Computed values

PBE0@PBE predicts that calcite-type zinc(II) carbonate has a calculated lowest direct band-gap energy E_dir of 7.717 eV.
PBE0 predicts that β-copper monoiodide (P63mc) has a calculated lowest direct band-gap energy E_dir of 3.439 eV. In experiments on CuI (sphalerite, F-43m), the band gap is 2.95 eV (298 K, direct).
GW (G0W0@PBE) gives magnesium monoxide (MgO) (+1.2% biaxial strain in the (001) plane) a calculated lowest direct band-gap energy E_dir of 6.939 eV. As measured, unstrained MgO (rock-salt, Fm-3m) has a band gap of 7.8 eV (approximate).
HSE06 gives B20 osmium monosilicide a calculated lowest direct band-gap energy E_dir of 1.204 eV. As measured, it has a band gap of 0.34 eV (direct).
rSCAN gives indium monophosphide (InP) a calculated lowest direct band-gap energy E_dir of 1.023 eV. Experiment gives InP (F-43m) a band gap of 1.35 eV (cubic (-43m)).
GW (G0W0@LDA) gives clausthalite (lead monoselenide) a calculated lowest direct band-gap energy E_dir of 0.311 eV. Experimentally, PbSe (Fm-3m) has a smallest direct gap of 0.29 eV (rocksalt, 300 K).
HSE06@PBE gives layered LiRhO2 (R-3m) a calculated lowest direct band-gap energy E_dir of 3.257 eV.
BLYP predicts that BaAlGeH (P3m1) (+2% biaxial strain in the (0001) plane) has a calculated lowest direct band-gap energy E_dir of 0.715 eV.